First-principles data

## FeNi4Zn3 (P4/mmm)
SevenNet-0 (machine-learned potential) results
bulk modulus B0: 137 GPa

## Ca2 Cu4 Mg1 (I4/mcm)
PET-OMAD-S (machine-learned potential) results
bulk modulus B0: 50 GPa

## Cu5 Pd3 Sn3 (Cm)
PET-OMat-S (machine-learned potential) results
bulk modulus B0: 114 GPa

## CdHgZn2TeSe3 (Pm)
PET-MAD-S 1.6 (machine-learned potential) results
bulk modulus B0: 49 GPa

## Au1 Bi2 Cs3 Rb2 (R3̄m)
DFT-r2SCAN results
bulk modulus B0: 14 GPa

## Cu1 In1 Pd1 Ti1 (F4̄3m)
DFT-PBEsol results
bulk modulus B0: 150 GPa

## Ge1 Ni1 Zr4 (I422)
PET-OMat-S (machine-learned potential) results
bulk modulus B0: 106 GPa

## Pb3 S2 Se1 (P2₁/m)
MACE-MPA-0 (machine-learned potential) results
bulk modulus B0: 47 GPa

## Cd1 K4 Mg1 Sn2 (P6̄m2)
DFT-PBEsol results
bulk modulus B0: 14 GPa

## Na2AgCl3 (Fmmm)
DFT-r2SCAN results
bulk modulus B0: 35 GPa

## La1 Pd1 Rh1 Si2 (I4̄m2)
SevenNet-l3i5 (machine-learned potential) results
bulk modulus B0: 124 GPa

## Al2 Mg1 S2 Se2 (C2)
PET-OMat-S+D3(BJ) (machine-learned potential) results
bulk modulus B0: 44 GPa

## Cr1 Ir2 Rh1 (I4/mmm)
PET-OMat-S (machine-learned potential) results
bulk modulus B0: 277 GPa

## AgCu2Al2 (P4/mbm)
EAM (force field) results
bulk modulus B0: 103 GPa

## Ag1 Pd2 Sn1 (Fm3̄m)
DFT-HSE06 results
bulk modulus B0: 139 GPa

## As2 Ga3 In1 Sb2 (Cm)
PET-OMat-S (machine-learned potential) results
bulk modulus B0: 48 GPa

## Al3 Ga1 O4 (C2)
DFT-r2SCAN results
bulk modulus B0: 110 GPa

## Cr1 Fe2 Ni5 (I4/mmm)
DFT-PBEsol results
remark: doubtful
bulk modulus B0: 212 GPa

## Ba1 Cd2 Hg2 Sr1 (Imm2)
PET-OMAD-S (machine-learned potential) results
bulk modulus B0: 35 GPa

## O6 Sc1 Ta1 Ti1 (P4₂nm)
SevenNet-0+D3(BJ) (machine-learned potential) results
bulk modulus B0: 206 GPa

## B1 Sb2 Ti2 Zr4 (Amm2)
PET-OMat-S (machine-learned potential) results
bulk modulus B0: 117 GPa

## Br2 K2 Na2 O1 (I4/mmm)
DFT-PBEsol results
bulk modulus B0: 19 GPa

## Se1 Te1 Zr2 (Amm2)
DFT-r2SCAN results
bulk modulus B0: 106 GPa

## Co7 Ti6 (R3̄m)
MEAM (force field) results
bulk modulus B0: 172 GPa